| Crystal | Symmetry | System | Method | Remark | Result |
|---|---|---|---|---|---|
| dissociation of adsorbed Al(CH$_{3}$)ClF into adsorbed Al(CH$_{3}$)F and Cl on the Al/Rh-terminated RhAl(110) surface | - | - | rev-vdW-DF2 | this method puts whole depositions too far uphill | reaction energy for separately adsorbed reactants and products -0.05 eV |
| SiMe2(NMe2)2 adsorbed on bare α-MoO3(010) | - | coverage 0.77 per nm², intact | r2SCAN+rVV10 | the gap nearly closes, so it's sensitive to the cell and method; at best metastable, as a reacted form is lower in r2SCAN+rVV10 | d$_{min}$(H_ads···O_surf), nonbonded 2.40 Å; largest Δr(Si–N) upon adsorption 0.023 Å; largest Δr(Si–C) upon adsorption -0.020 Å |
| GaSb | F$\bar{4}$3m, cubic | lithium interstitial at a coherent twin boundary (CTB) lying on (111), rotation twin, q = +1 | PBEsol on r2SCAN geometries | not checked against measurements | minimum segregation energy over sites in the planar fault, for the side of the polar fault on which the defect has the lower energy, negative if bound to the fault -0.012 eV |
| decomposition of adsorbed Ti(CH$_{3}$) to adsorbed Ti(CH$_{2}$) and adsorbed H on silicon-terminated TiSi(210) (indexed with b < c < a) | - | - | r2SCAN+rVV10//rev-vdW-DF2 | the same calculation in rev-vdW-DF2 missed its lab check | barrier height from the adsorbed reactant to the transition state 1.21 eV |
| Al-terminated Al$_{3}$Ta(110) with one Al atom in the surface plane replaced by H | - | H sits at the side of the vacancy, whose formation is included | r2SCAN+rVV10 on rescaled rev-vdW-DF2 geometries | the same calculation in rev-vdW-DF2 missed its lab check on pure metals | substitution energy (H taken from gaseous ½ H2, Al returned to solid Al) 1.07 eV; segregation energy E$_{seg}$ with respect to the same type of site at a depth of 5.3 Å (negative if this site is favoured) -1.50 eV |
| gas-phase dissociative ionization e⁻ + Si(iPr)F3 → SiF3⁺ + iPr + 2 e⁻ | - | - | B2GP-PLYP-D3(BJ)//ωB97X-D3(BJ) | not checked against measurements | thermochemical threshold at 0 K 13.04 eV |
| vacancy-compensated Sc-doped Pca2₁ Hf$_{0.5}$Zr$_{0.5}$O$_{2}$, Sc on 6.25% of cation sites and vacancies on 1.56% of O sites | - | Hf$_{15}$Zr$_{15}$Sc$_{2}$O$_{63}$ SQS (one configuration), (001) film strained biaxially by -3%, collective polarization reversal, anions crossing the cation planes, Pbcm-mediated | r2SCAN+rVV10 | not checked against measurements | activation barrier for ferroelectric switching 108.0 meV per formula unit; energy of the polarization-reversed state with respect to the starting state, for a fixed dopant arrangement 2.5 meV per formula unit; half of the polarisation reversal 2P_s along the c-axis 65.4 μC/cm2 |
| amorphous WO3 with 4.1 OH per nm² (a model of tungsten's native oxide) | - | reaction SiMe3(NMe2) → SiC5H15N(H)* (in which the surface's O-H bond parts, with what it took from the surface in brackets; SiMe3(NMe2) = (dimethylamino)trimethylsilane), 1.46 nm² cell, gas at 10 Pa | transition-state theory on ωB97M-V//r2SCAN+rVV10 | r2SCAN+rVV10 missed its lab check on sticking probabilities; no saddle was found; one patch of a glass that a learned potential made; the product can fall back, so it assumes a further step that takes 1 s | log10 of the net turnover frequency in s⁻¹ at 150 °C, neglecting competing reactions 3.9; log10 of the net turnover frequency in s⁻¹ at 250 °C, neglecting competing reactions 0.5; log10 of the net turnover frequency in s⁻¹ at 350 °C, neglecting competing reactions -1.9; log10 of the net turnover frequency in s⁻¹ at 450 °C, neglecting competing reactions -3.6 |